Calculated properties

formula  space group  case  theory  result
CoCuSn2  P-3m1  biaxial ε∥ = -1%, (11-20) plane  PET-MAD-S 1.6 (machine-learned potential)  volume per atom 17 A^3/atom
Zr3GeO8  Immm  uniaxial strain ∥ [010]: +1%  PBE0@PBE  calculated smallest valence-to-conduction band gap at the same k-point 4.595 eV